Computed values

According to HSE, Cu2ZnBr4 (P-42m) has an enthalpy of formation of -0.79 eV atom⁻¹. According to PET-MAD-S 1.6 (machine-learned potential), W3VCN (No. 44) (-3% biaxial strain in the (010) plane) has an atomic volume of 11.3 Å³ per atom. According to AM05, La2AuCuGe2 (P3m1) has a density of states within about 0.2 eV of the Fermi energy of 0.418 states/eV per atom. At the r²SCAN level, ScGa2AlN4 (No. 111) shows an electron effective mass m* of 0.27 m0.